DFT results

B3 AlP(110) slab, 3.9 Å film / HSEsol / computed direct band gap: 3.195 eV [measured: bulk AlP (F-43m): smallest direct gap 3.6 eV (298 K, at zone centre)]
MgS(10-10) slab in P63mc, No. 186, 10.3 Å film / HSE06@PBE / computed direct band gap: 3.682 eV